## 3C-SiC, V_C-H_i, 3C polytype, charge 0, C2v symmetry, local vibrational mode: the 2nd highest of 2, a bend or wag of H across its bonds to Si and Si
HSE06 at r2SCAN's lattice results
harmonic vibrational wavenumber: 1066 cm^-1

## amorphous HfO2 with 6.7 OH per nm², band of the bend of OH bonded to two Hf (the highest in wavenumber of 6 such; one mode per cell), 1.2 nm² cell
r2SCAN+rVV10 results
remark: such values missed their lab check in r2SCAN+rVV10; one small patch, and a learned potential made the glass
ω_harm: 1318 cm^-1
harmonic vibrational frequency upon H-to-D isotopic substitution: 955 cm^-1

## α-cristobalite SiO2(101) with a single-silanol density of 4.9 nm⁻², band of the O-H stretch of hydrogen-bonded OH bonded to Hf and Si (one mode per cell) at the reacting site before the step O-HfCl3* + tBuOH → O-HfCl2(OtBu)* + HCl (earlier: HfCl4 binds at O-H and loses Cl as HCl), in-plane cell area of 1.6 nm²
PBEsol results
remark: such values missed their lab check in r2SCAN+rVV10
ω_harm: 3267 cm^-1

## bare iridium (111) substrate, band of the rock of CH3 bonded to N (the 3rd highest in wavenumber of 3 such; one mode per cell) at the reacting site before the step SiMe3* → SiMe2* + Me* (earlier: SiMe3(NMe2) dissociates at its bond to NMe2), in-plane cell area of 1.0 nm²
rev-vdW-DF2 results
remark: such values missed their lab check in r2SCAN+rVV10
ω_harm: 1040 cm^-1